1. (1 1 0)-oriented VPdAu surface in I4mm, No. 107, d_slab = 3.9 Å: PBEsol surface energy γ 1.93 J/m²
2. (10-10)-oriented Sc2Ir3Ga surface in P-3m1, No. 164, d_slab = 7.6 Å: rev-vdW-DF2 (remark: doubtful: it includes the strain energy of another functional's geometry) surface energy γ 2.34 J/m²